We ran r2SCAN+rVV10 shifted to the HSE06 gap on Cs<sub>4</sub>Re<sub>6</sub>S<sub>13</sub> (cesium rhenium sulfide) (C2/c) and found that its refractive index at long wavelengths is 2.67, its electronic permittivity is 7.12, its refractive index at 589 nm is 2.96, its birefringence at long wavelengths is 0.081, its birefringence at 589 nm is 0.151 and its onset of direct absorption at 1 per μm is 2.35 eV. We ran r2SCAN shifted to the HSE06 gap on U3O8(OH)2 (P-1) and found that its refractive index at long wavelengths is 1.96, its electronic permittivity is 3.83, its refractive index at 589 nm is 2.01, its birefringence at long wavelengths is 0.086, its birefringence at 589 nm is 0.089 and its Abbe number is 25.